DFT results

[GGA-PBEsol] RuCo2Ni in Cm, #8, under biaxial strain of +4.5% in the (010) plane, other dimensions fixed: electronic density of states near the Fermi level (within about 0.2 eV) = 1.461 states/eV per atom, average electron speed at the Fermi level = 2.404 10⁵ m/s, spin polarization near EF = -26.02 %, maximum spin magnetic moment on a single atom = 1.654 μ_B, average of the two in-plane principal stresses (tension taken as positive) = 19.12 GPa